1. PbCaZr2O6 (space group P4/mmm): GGA-PBEsol volume 14.0 Å³/atom